DFT results

| Compound | Space group | Theory | Result | experiment |
|---|---|---|---|---|
| K4Pu3SbTe8 | R-3m | r2SCAN+rVV10 | main component V_zz of the EFG tensor at Sb -4.08 ×10²¹ V/m²; EFG asymmetry parameter η at the Sb site 0.00; magnitude of C_Q(Sb) 53.5 MHz; highest-frequency Sb NQR line 16.1 MHz | - |
| intermetallic CaPt | P6_3/mmc | r2SCAN | density of states at the Fermi level 0.31 per eV per atom | - |
| ScNi5 | P6/mmm | r2SCAN | density of states at the Fermi level 0.71 per eV per atom | - |
| In2O3 | P63/mmc | r2SCAN shifted to the HSE06 gap | long-wavelength refractive index 2.02; clamped-ion dielectric permittivity ε(∞) 4.07; 589 nm refractive index 2.11; optical anisotropy Δn in the long-wavelength limit 0.036; optical anisotropy Δn (589 nm) 0.006; lowest photon energy with direct absorption coefficient α_dir ≥ 1 μm⁻¹ 2.68 eV | In2O3 (Ia-3): refractive index = 2.05 (298 K, at photon energy near the band gap), electronic permittivity = 4.08 (single crystal) |
| Tl3MnO6 | R-3 | r2SCAN | Tl 6s PDOS per atom integrated over occupied states 0.9; centroid of the occupied Tl 6s PDOS (E_F = 0) -6.76 eV; Tl 6p PDOS per atom integrated over occupied states 0.7; centroid of the occupied Tl 6p PDOS (E_F = 0) -4.72 eV; Mn 3d PDOS per atom integrated over occupied states 4.9; centroid of the occupied Mn 3d PDOS (E_F = 0) -4.07 eV | - |
| Fr8Br3Cl5 | R-3m | r2SCAN+rVV10 | nearest-neighbour bond length d(Fr–Cl) 3.53 Å; nearest-neighbour bond length d(Fr–Br) 3.65 Å | - |
| intermetallic LaZn2Al2 | P4/nmm | r2SCAN | Al 3p PDOS per atom integrated over occupied states 2.7; centroid of the occupied Al 3p PDOS (E_F = 0) -2.67 eV | - |
| NaAg2YF6 | C2/m | r2SCAN | Ag 4d PDOS per atom integrated over occupied states 9.9; Ag 4d-band center vs. VBM (occupied states) -0.53 eV; Y 4d PDOS per atom integrated over occupied states 1.0; Y 4d-band center vs. VBM (occupied states) -3.81 eV; F 2p PDOS per atom integrated over occupied states 5.7; F 2p-band center vs. VBM (occupied states) -3.19 eV | - |
| yttrium gallium oxide (YGaO3) | C2/c | r2SCAN | mean Y Bader volume 12.5 Å3; mean Ga Bader volume 9.0 Å3; mean O Bader volume 15.0 Å3 | - |
| intermetallic Zr4Au3In | P4/mmm | r2SCAN | R(450 nm) 43 %; R(550 nm) 42 %; R(633 nm) 46 %; R(650 nm) 47 % | - |
| molybdenum ruthenium nitride (Mo3Ru2N) | P4_132 | r2SCAN | magnitude of C_Q(Ru) 10.2 MHz; highest-frequency Ru NQR line 3.06 MHz; main component V_zz of the EFG tensor at N 0.17 ×10²¹ V/m²; EFG asymmetry parameter η at the N site 0.00; magnitude of C_Q(N) 0.083 MHz; highest-frequency N NQR line 0.062 MHz | - |
| yttrium aluminum germanide (Y3Al2Ge4) | P-1 | r2SCAN | main component V_zz of the EFG tensor at Al 1.14 ×10²¹ V/m²; EFG asymmetry parameter η at the Al site 0.96; magnitude of C_Q(Al) 4.03 MHz; highest-frequency Al NQR line 1.07 MHz | - |
| Ti5AlSn3 | P63/mcm | r2SCAN | Sn 5p PDOS per atom integrated over occupied states 3.1; centroid of the occupied Sn 5p PDOS (E_F = 0) -2.95 eV | - |
| Ba2PtZn | Amm2 | r2SCAN | density of states at the Fermi level 0.67 per eV per atom | - |
| rubidium cerium actinium telluride (Rb2CeAcTe4) | P2/m | r2SCAN+rVV10 | Ce spin moment magnitude (with SOC) 1.04 μ_B | - |
| LaZrNi8B2 | P6/mmm | r2SCAN | worst-axis resistivity scaling figure of merit ρ_0 × λ 23.7 ×10⁻¹⁶ Ω m² | - |
| Ir9In5B4 | P-62m | r2SCAN | σ_abs/V for a small spherical nanoparticle in water at λ = 400–700 nm 16 μm²/μm³; σ_abs/V for a small spherical nanoparticle in water at λ = 700–1350 nm 4.7 μm²/μm³ | - |
| Cs2Sb3O(PO4)3 | P-1 | r2SCAN shifted to the HSE06 gap | refractive index (589 nm, 37° from c) 1.76; refractive index at 589 nm in a direction 17° from the a axis 1.77; index of refraction at 38° to the b-axis for a wavelength of 589 nm 1.79 | - |
| scandium hafnium zirconium oxide (ScHfZr2O) | P4/mmm | r2SCAN | unscreened Drude plasma frequency ħω_p 4.10 eV; lowest unscreened intraband plasma energy over electric-field directions 3.77 eV; ħω of the lowest plasmon 8.47 eV; negative of the ratio of the real to the imaginary part of the permittivity at 633 nm 0.08; fraction of incident sunlight absorbed by an opaque specimen 40 %; T_lum (film thickness 10 nm) 20 % | - |
| ScH2I3 | P63/mmc | r2SCAN+rVV10 shifted to the HSE06 gap | long-wavelength refractive index 2.02; clamped-ion dielectric permittivity ε(∞) 4.06; 589 nm refractive index 2.18; optical anisotropy Δn in the long-wavelength limit 0.137; optical anisotropy Δn (589 nm) 0.239; lowest photon energy with direct absorption coefficient α_dir ≥ 1 μm⁻¹ 2.54 eV | - |
| intermetallic Sr2SnBi4 | I4/mmm | r2SCAN+rVV10 | density of states at the Fermi level 0.45 per eV per atom | - |
| potassium thulium niobium oxide (K3TmNb2O8) | P-3m1 | r2SCAN shifted to the HSE06 gap | long-wavelength refractive index 1.78; clamped-ion dielectric permittivity ε(∞) 3.17; 589 nm refractive index 1.81; optical anisotropy Δn in the long-wavelength limit 0.074; optical anisotropy Δn (589 nm) 0.078; Abbe number V_d 40 | - |
| CsCN3O6 | P2_1/c | r2SCAN | main component V_zz of the EFG tensor at Cs 3.04 ×10²¹ V/m²; EFG asymmetry parameter η at the Cs site 0.42; magnitude of C_Q(Cs) 0.252 MHz; highest-frequency Cs NQR line 0.053 MHz; main component V_zz of the EFG tensor at C -5.91 ×10²¹ V/m²; EFG asymmetry parameter η at the C site 0.07 | - |
| C14H20ClIrN2S | P-1 | r2SCAN+rVV10 shifted to the HSE06 gap | long-wavelength refractive index 1.89; clamped-ion dielectric permittivity ε(∞) 3.56; 589 nm refractive index 1.96; optical anisotropy Δn in the long-wavelength limit 0.314; optical anisotropy Δn (589 nm) 0.371; Abbe number V_d 15 | - |
| sodium lithium gallium fluoride (Na2LiGaF6) | P2_1/c | r2SCAN | E above hull 0.0 meV per atom; cohesive energy 4.24 eV/atom; ρ_calc 3.63 g/cm3 | - |
| strontium manganese oxide (Sr13Mn8O30) | P-1 | r2SCAN+U | m_e* 15.00 m₀ | - |
| Tm2CuB4O10 | P21/c | r2SCAN | electron effective mass along a direction 12° from [101] 10 m₀; electron m* (∥ b) 22 m₀; electron effective mass along a direction 26° from [10−1] 26 m₀ | - |
| CrIrAl2 | Fm-3m | r2SCAN | R(450 nm) 38 %; R(550 nm) 38 %; R(633 nm) 40 %; R(650 nm) 41 % | - |
| calcium tungsten oxide (Ca2WO5) | Pnma | r2SCAN + spin-orbit coupling | valence-band spin splitting 0.00 meV; coefficient α of the SOC-induced valence-band spin splitting 0.00 eV Å; conduction-band spin splitting 0.00 meV; conduction-band spin-splitting constant α 0.00 eV Å | - |
| Ti4MnIr3 | I4/mmm | r2SCAN | perceptual lightness L* 81; CIE 1976 a* coordinate -4; CIE b* 0.00; C*_ab 4 | - |
| Sr2GeN2 | P42/mbc | r2SCAN | modulus of elasticity in shear 40.0 GPa; elastic modulus 101 GPa; transverse contraction ratio 0.26; ρ_calc 4.91 g/cm3; modulus of hydrostatic compression 68.5 GPa; universal anisotropy factor A_U 0.07 | - |
| scandium zirconium rhodium germanide (Sc2ZrRh5Ge2) | P4/mbm | r2SCAN | Sc 3d contribution to N(E_F) in states per eV per Sc atom 0.40; Zr 4d contribution to N(E_F) in states per eV per Zr atom 0.26; Rh 4d contribution to N(E_F) in states per eV per Rh atom 0.26; Ge 4s contribution to N(E_F) in states per eV per Ge atom 0.032; Ge 4p contribution to N(E_F) in states per eV per Ge atom 0.22 | - |